First-principles data

interstitial oxygen near the interfaces of SiO2 on the polar basal faces of 4H-SiC, 4H-SiC (0001) Si-face/SiO2, interface 1, 0.3 Å into the 4H-SiC, charge 0 bonded to 1 C and 1 Si, charge -2 bonded to 2 Si
functional: HSE06
remark: one site in one model; a metastable level; its rebonding leaves an atom further out short of a bond; the defect moves or rebonds away from this site; its depth differs with its charge; this method missed its lab check; includes rebonding
vertical level above valence band of 4H-SiC (charge -1 to -2): 2.52 eV
relaxation energy after the vertical transition (charge -1 to -2): 1.12 eV
mass-weighted displacement ΔQ between the charge states (-1/-2): 13.3 amu^½ Å